We ran HSE03 on ordered Mg0.5Cd0.5S (P4/mmm, No. 123) (remark: doubtful: it includes the strain energy of another functional's geometry) and found that its excess enthalpy over a mechanical mixture of Fm-3m CdS and Fm-3m MgS is 31.61 meV per atom.